First-principles data

compound	symmetry	functional	band centre from the valence band top (filled shells, Br 4p) [eV]	electrons per atom (filled shells, Cl 3p)	band centre from the valence band top (filled shells, Cl 3p) [eV]
monoclinic Tl2ZnBr3Cl	P21/m, no. 11	r2SCAN+rVV10	-1.64	5.6	-2.06